First-principles data

Within PET-OMat-S (machine-learned potential), Co2 Pd1 [No. 164] (uniaxial strain ε = -0.75% along [0001]) is found to have an average volume per atom of 12.5 Å³/atom.